| compound | symmetry | method | formation energy [eV/atom] |
|---|---|---|---|
| CHo2N6Si4 | P21/c | DFT (r2SCAN) | -1.43 |
| La3Ru | Cmcm | DFT (r2SCAN) | -0.21 |
| Ag5Zn7 | C2/m | DFT (r2SCAN) | -0.02 |
| Ag10BaZn2 | Fmmm | DFT (r2SCAN) | -0.09 |
| AgC2N5 | P21/c | DFT (r2SCAN) | 0.47 |
| CrMo2Se4Te2 | Pc | r2SCAN+rVV10 | -0.55 |
| Bi2HfMgO6 | R3 | DFT (r2SCAN) | -2.34 |
| Rh5Zn | P4/mmm | DFT (r2SCAN) | -0.10 |
| Au3Pd4Sc2 | C2/m | DFT (r2SCAN) | -0.73 |
| CaGa4Mn | Pmma | DFT (r2SCAN) | -0.29 |
| As2BaPt2Pu | P-3m1 | DFT (r2SCAN) | -1.19 |
| AgLa5 | P4/mmm | DFT (r2SCAN) | -0.10 |
| La2Ni2Sn | Cmmm | DFT (r2SCAN) | -0.52 |
| MgPtZn2 | Pmmn | DFT (r2SCAN) | -0.53 |
| C16H10AgF6N4O2Sb | P-1 | r2SCAN+rVV10 | -0.49 |
| Y2NiSb | Pnma | DFT (r2SCAN) | -0.88 |
| GaNb6Ti | Amm2 | DFT (r2SCAN) | -0.10 |
| NiRuSb4 | P2/m | DFT (r2SCAN) | -0.21 |
| Ag2CaSr2 | P4/mbm | DFT (r2SCAN) | -0.24 |
| AlLi2Mn3O8 | C2/m | r2SCAN+U | -2.33 |
| Ga2Pd3Y | P63/mmc | DFT (r2SCAN) | -0.85 |
| NS5Sc6 | C2/m | DFT (r2SCAN) | -2.08 |
| CaMg2Sr | Fm-3m | DFT (r2SCAN) | -0.06 |
| FrKS | P4/nmm | r2SCAN+rVV10 | -1.25 |
| Ir2ZnSn2 | P-3m1 | DFT (r2SCAN) | -0.23 |
| Pt9Zn2Sb | P4/mmm | DFT (r2SCAN) | -0.33 |
| Ge6Hf4Ni7 | Im-3m | DFT (r2SCAN) | -0.58 |
| Ga3Ge2PdScY2 | Amm2 | DFT (r2SCAN) | -0.82 |
| Cu3GaGe4Y2 | P-4m2 | DFT (r2SCAN) | -0.46 |
| La3Au2Sn4 | C2/m | DFT (r2SCAN) | -0.85 |
| Sr8MgGa2 | C2/m | DFT (r2SCAN) | -0.15 |
| AgMgSrZn2 | Imm2 | DFT (r2SCAN) | -0.20 |